zincblende cadmium telluride (F-43m), Zr at the Cd position (Zr_Cd), q = +2; r2SCAN; average Bader charge of 4 Te atoms 2.8 Å from the defect center -0.77 e; average Bader charge of 12 Cd atoms 4.7 Å from the defect center 0.60 e